methylated amorphous SiO2 (a model of SiOCH), with 2.8 Si-CH3 and 1.4 OH per nm², reaction O-H* + SiMe3Cl → O-SiMe3* + HCl (SiMe3Cl = chlorotrimethylsilane), 1.45 nm² cell, gas at 10 Pa by transition-state theory on HSE06-D3(BJ)//r²SCAN+rVV10 (remark: r2SCAN+rVV10 missed its lab check on sticking probabilities; one patch of a glass that a learned potential made; the slab may have a lower form) => Arrhenius activation energy referenced to the adsorbed state at 250 °C 1.40 eV, lg(k/s⁻¹) for the reaction starting from the adsorbed state, 250 °C -1.8, lg(k_rev/s⁻¹), T = 250 °C -2.4, log10 of the reactive sticking coefficient at 250 °C -12.1